{"formula": "amorphous HfO2 surface at a coverage of 6.7 OH per nm²", "case": "surface O atom (bonded to 3 Hf, and to Si of the adsorbate; 3.5 Å below the adsorbate-free surface's top heavy atom) beside intact adsorbed SiH3Cl, coverage 0.84 per nm²", "xc": "PBEsol ΔSCF on r2SCAN+rVV10 geometries", "remark": "its lab check passed, but had no case like this; one small patch, and a learned potential made the glass; at best metastable, as a reacted form is lower", "O 1s binding energy (referenced to the vacuum level of the adsorbate-free surface, calibrated to one measured line) [eV]": 535.35, "binding energy offset of the oxygen 1s photoemission peak from the substrate's own peak [eV]": 0.84}
{"formula": "α-cristobalite SiO2(101) with 4.9 single silanols per nm²", "case": "surface O atom (bonded to Si, and to Ge of the adsorbate; 0.3 Å below the adsorbate-free surface's top heavy atom) beside the adsorbed product of the step O-GeCl3* + Sb(SiMe3)3 → O-GeCl2(Sb(SiMe3)2)* + SiMe3Cl (earlier: GeCl4 binds at O-H and loses Cl as HCl), coverage 0.61 per nm²", "xc": "HSE06 ΔSCF on r2SCAN+rVV10 geometries", "remark": "its lab check passed, but had no case like this; the product may have lower forms; less sure, as electrons probably drifted into a level that the hole pulls down", "O 1s binding energy (referenced to the vacuum level of the adsorbate-free surface, calibrated to one measured line) [eV]": 537.28, "binding energy offset of the oxygen 1s photoemission peak from the substrate's own peak [eV]": -0.67}